DFT results

Compound & Case & Functional & Remark & Result \\
\hline
gaseous GaH2Cl & name: chlorodihydridogallium & ωB97X-D3(BJ) & - & Ga(center)–H(ligand) distance 1.552 Å; d(Ga–Cl) 2.145 Å; chlorine–gallium–hydrogen angle 115 °; bond angle ∠(H–Ga–H) 129 ° \\
rearranged form of amorphous SiO2 with F & one impact of a neutral 25 eV Ar atom, incident along the normal, on a line that passes 0.56 Å from F 1.4 Å below the top and 0.92 Å from Si 2.3 Å below the top, slab at 0 K & r2SCAN molecular dynamics & the total energy wasn't well conserved; one trajectory, not a mean; a learned potential made the glass & maximum recoil energy E_r,max of O slab atoms 8.51 eV; maximum recoil energy E_r,max of Si slab atoms 1.68 eV; maximum recoil energy E_r,max of F slab atoms 14.96 eV \\
gaseous MoF2⁺ & quartet, cation of: molybdenum difluoride & ωB97X-D3(BJ) & - & zero-point energy 0.106 eV \\
neutral Co atom interacting with a neutral Rb atom in vacuum & lowest-energy electronic solution found, head-on encounter, energy as E_CM & scalar-relativistic CCSD(T) & not checked against measurements & minimum internuclear distance at a collision energy of 1000 eV 0.582 Å; minimum internuclear distance at a collision energy of 3000 eV 0.4039 Å \\
alpha-Co & H_i defect, ground-state configuration along the migration path & RPBE & - & on-site magnetic moment of the solute 0.0 μ_B; defect-induced magnetic moment change ΔM -0.5 μ_B \\
bare m-HfO2(001) surface & Cl atom (bonded to Mo) of intact adsorbed MoO2Cl2, adsorbed at an areal density of 0.95/nm² & HSE06 ΔSCF on r2SCAN+rVV10 geometries & its lab check passed, but had no case like this; the surface is metastable, as it has a lower form; partly dissociated, with a bond stretched by over 18%; at best metastable, as a reacted form is lower; a bond of the surface opens & binding energy E_b of the chlorine 2p3/2 level with respect to the vacuum level of the surface without adsorbates (calibrated to one measured line) 203.89 eV \\
hydroxylated α-Al2O3(0001) surface with 15.3 bridging OH groups per nm² & O atom (in C6H15O3Si; bonded to C and Si; accepting an H bond from O; one of 3 alike) of the adsorbed product of the step O-H* + Si(OEt)4 → O-Si(OEt)3* + EtOH, adsorbed at an areal density of 0.73/nm² & r2SCAN ΔSCF on r2SCAN+rVV10 geometries & not checked against measurements; the product may have lower forms & O 1s binding energy shift vs. O bound to C and Si in gaseous Si(OEt)4 -0.71 eV; initial-state part of the O 1s shift (relative to O bonded to C and Si in gaseous Si(OEt)4) 0.17 eV; final-state (screening) part of the O 1s shift (relative to O bonded to C and Si in gaseous Si(OEt)4) -0.88 eV \\
the gas-phase dissociation TaCl4(OCH2CF3) → TaCl4 + OCH2CF3 & - & PBE0-D3(BJ)//ωB97X-D3(BJ) & not checked against measurements & bond dissociation energy D_0 3.89 eV \\